{"compound": "wurtzite GaN", "space_group": "P63mc", "system": "Sc on Ga's site next to interstitial N, charge +2, spin 1/2, about Cs symmetry, nucleus: Ga with 4 N at 1.91 to 2.01 Å, 4.54 Å from the atom with the most spin, mean of 2 alike", "method": "PBEsol on HSE06 geometries", "remark": "the sign means little, as η is near 1", "⁶⁹Ga quadrupole coupling constant [MHz]": 18.8}
{"compound": "beta-gallium oxide", "space_group": "C2/m, No. 12", "system": "Ca–Ge defect pair (Ca_Ga–Ge_Ga), charge +1, spin 1/2, on the Ga site with 4 O at a mean 1.84 Å and the Ga site with 6 O at a mean 2.00 Å, about C1 symmetry, nucleus: Ga with 4 O at 1.81 to 1.91 Å, 1.91 Å from the atom with the most spin", "method": "r2SCAN on HSE06 geometries", "⁶⁹Ga quadrupole coupling constant [MHz]": 33.1, "atomic spin population (Voronoi partitioning) [electrons]": -0.006}